crystal & case & functional & remark & result \\
\hline
amorphous In-Zn oxide (In:Zn = 1:3) & In atom (with a share of the trapped electrons; neighbours O at 2.14, 2.20, 2.21 and 2.38 Å; nearest metal Zn at 2.81 Å; 1.89 Å from the defect) at an O vacancy with one H 2.2 Å away (charge -1; as H on metal; the missing O was bonded to 1 In and 3 Zn; the metals nearest to the vacant site are Zn at 1.6 Å, In at 1.9 Å, Zn at 2.1 Å, Zn at 2.2 Å and Zn at 3.2 Å) & HSE06 on r2SCAN geometries & such values missed their lab check, which had only other elements; a learned potential made the glass; the structure isn't a minimum in HSE06; it may ionize in a larger cell; metals trap two of the electrons, and in HSE06 such forms are almost never as stable as charge +1 & QCC C_Q for In-115 -255 MHz; asymmetry parameter η of the electric field gradient tensor 0.03 \\
a-In-Ga-O (cation ratio In:Ga = 3:1) & In atom (bonded to 5 O; to 6 O without the defect; 2.77 Å from the defect) at an O vacancy holding one H (charge +1; as H on metal; the missing O was bonded to 4 In; nearest metals In at 1.9 Å, In at 2.3 Å, In at 2.6 Å, In at 2.8 Å and In at 3.3 Å) & r²SCAN & such values missed their lab check, which had only other elements; a learned potential made the glass & QCC C_Q for In-115 -377 MHz; asymmetry parameter η of the electric field gradient tensor 0.44 \\
amorphous multicomponent oxide with In, Ga and Zn cations in a mole ratio of 4:1:1 & In atom (bonded to 6 O; 3.70 Å from the defect) at interstitial H (charge +1; as a hydroxyl; nearest metals In at 2.4 Å, In at 2.6 Å, In at 2.7 Å, Ga at 2.8 Å and Ga at 2.8 Å) & r²SCAN & such values missed their lab check, which had only other elements; a learned potential made the glass; includes a lasting rearrangement of the glass & QCC C_Q for In-115 -208 MHz; asymmetry parameter η of the electric field gradient tensor 0.69 \\
a-In-Ga-O (cation ratio In:Ga = 2:1) & In atom (bonded to 5 O; 2.63 Å from the defect) at interstitial H (charge -1; as a hydroxyl; nearest metals In at 2.6 Å, In at 2.6 Å, In at 2.8 Å, In at 2.9 Å and In at 3.3 Å) & LAK on r2SCAN geometries & such values missed their lab check, which had only other elements; a learned potential made the glass; metals trap two of the electrons, and in HSE06 such forms are almost never as stable as charge +1 & QCC C_Q for In-115 336 MHz \\